{"compound": "Si(111), with one H on each top Si atom, then modified (added HCl: 2.6 per nm²)", "system": "recoil ejection of Cl from the surface, kick along the outward normal to the Cl atom, which has 1 Cl-Si bond to the surface and is outermost, 1.15 nm² cell at 0 K", "method": "r2SCAN", "initial length of the Cl–Si bond to the surface [angstrom]": 2.05, "Bader effective charge of the struck chlorine atom before momentum transfer [e]": -0.73}